DFT (r2SCAN) gives Ga2SrGe2 in Pnma, #62 a real part of the relative permittivity at 633 nm of 25 and an imaginary part of the relative permittivity at 633 nm of 23.

DFT (r2SCAN) gives Ni5RhPt4 in P4/mmm a real part of the relative permittivity at 633 nm of -17 and an imaginary part of the relative permittivity at 633 nm of 24.

DFT (r2SCAN) predicts that Hf2Ir3Al in P63/mmc has a real part of the relative permittivity at 633 nm of -1.8 and an imaginary part of the relative permittivity at 633 nm of 23.

DFT (r2SCAN) predicts that Ga2NiLa in R-3m, #166 has a real part of the relative permittivity at 633 nm of -1.2 and an imaginary part of the relative permittivity at 633 nm of 12.

DFT (r2SCAN) predicts that Be3Pt2Pd in P-3m1, #164 has a real part of the relative permittivity at 633 nm of -5.0 and an imaginary part of the relative permittivity at 633 nm of 13.

DFT (r2SCAN) gives cubic Laves phase Rh2Eu a real part of the relative permittivity at 633 nm of -14 and an imaginary part of the relative permittivity at 633 nm of 25.

DFT (r2SCAN) gives ZnPd3Y3 in Cmcm, #63 a real part of the relative permittivity at 633 nm of -6.7 and an imaginary part of the relative permittivity at 633 nm of 13.

DFT (r2SCAN) predicts that ZnPtPdMg in F-43m, #216 has a real part of the relative permittivity at 633 nm of -8.6 and an imaginary part of the relative permittivity at 633 nm of 11.

DFT (r2SCAN) gives MnFe in Pmma a real part of the relative permittivity at 633 nm of 3.6 and an imaginary part of the relative permittivity at 633 nm of 23.

r2SCAN+rVV10 predicts that Ba4Zn3Bi8 in P-4m2 has a real part of the relative permittivity at 633 nm of 4.9 and an imaginary part of the relative permittivity at 633 nm of 6.8.

r2SCAN+rVV10 predicts that Sc4SbTe3 in Cmmm, #65 has a real part of the relative permittivity at 633 nm of 3.9 and an imaginary part of the relative permittivity at 633 nm of 5.7.

DFT (r2SCAN) gives Sn2Au4MgSr in R-3m, #166 a real part of the relative permittivity at 633 nm of -8.0 and an imaginary part of the relative permittivity at 633 nm of 17.

DFT (r2SCAN) gives AgPt8Ca3 in R3m, #160 a real part of the relative permittivity at 633 nm of -8.8 and an imaginary part of the relative permittivity at 633 nm of 19.

DFT (r2SCAN) gives ScCu6Al6 in Immm a real part of the relative permittivity at 633 nm of -3.2 and an imaginary part of the relative permittivity at 633 nm of 21.

DFT (r2SCAN) gives GaSc2Ge2 in P4/mbm, #127 a real part of the relative permittivity at 633 nm of 6.2 and an imaginary part of the relative permittivity at 633 nm of 24.

DFT (r2SCAN) predicts that Rh3Zr3Hf2 in Immm, #71 has a real part of the relative permittivity at 633 nm of -6.5 and an imaginary part of the relative permittivity at 633 nm of 20.